With the study of doping limits (r2SCAN+rVV10, against HSE06's band edges), we obtain for Hf2(CN2)N2 (P-3m1) a VBM-referenced Fermi energy at the hole-doping limit of 0.60 eV and an n-type Fermi-level limit below E$_C$ of 0.70 eV.
With the study of doping limits (r2SCAN, against HSE06's band edges), we obtain for GeSi$_2$ (Imma) a VBM-referenced Fermi energy at the hole-doping limit of -1.50 eV and an n-type Fermi-level limit below E$_C$ of -0.90 eV.